Computed values

PET-MAD-S 1.6 (machine-learned potential) run on Cd2SnSe3S (Cm, #8) finished: mixing enthalpy with respect to I-42m Cd2SnSe4 and I-42m Cd2SnS4 = 1.128 meV/atom